| Crystal | System | Theory | Remark | Depth of the (+1/0) defect level below the conduction band edge of amorphous SiO₂ [eV] |
|---|---|---|---|---|
| H interstitial at the SiO₂/Si₀.₅Ge₀.₅(001) interface (Si₀.₅Ge₀.₅ strained to Si) | 1.8 Å into the amorphous SiO2 from interface 1, bonded to 1 Si at charge +1, bonded to 1 Si at charge -1 | HSE06 | one site in one model; one charge is only metastable; this method missed its lab check | 3.60 |